WCrMg2O6 in R3, rhombohedral by PBE → volume per atom 10.7 Å3/atom
LiMgCl3 in C2/m by r2SCAN0 → net magnetization 0.00 μB per atom